- diamond (C), substitutional nitrogen dopant, charge 0, spin 1/2, about C3v symmetry, nucleus: C with 4 C at 1.53 to 1.54 Å, 3.73 Å from the atom with the most spin, mean of 3 alike: PBEsol on HSE06 geometries ¹³C isotropic hyperfine parameter a_iso 13.4 MHz, axial component b of the carbon-13 hyperfine tensor (A∥ = a + 2b) 1.07 MHz, Voronoi atomic spin population ρ 0.010 electrons
- 4H-SiC (P6₃mc), complex of a silicon vacancy and a chlorine-on-carbon substitution, 4H polytype, charge +2, spin 3/2, on the hexagonal site of Si and the quasi-cubic site of C, about Cs symmetry, nucleus: C with 4 Si at 1.88 to 1.89 Å, 2.9 Å from the atom with the most spin, mean of 3 alike: HSE06 (remark: a state with opposed spins is lower; the ground state is unsure) ¹³C isotropic hyperfine parameter a_iso 5.91 MHz, axial component b of the carbon-13 hyperfine tensor (A∥ = a + 2b) 1.56 MHz, Voronoi atomic spin population ρ 0.042 electrons, N_s↑ − N_s↓ in the atom's PAW sphere 0.003 electrons, spin-up minus spin-down p occupation in the atom's PAW sphere 0.024 electrons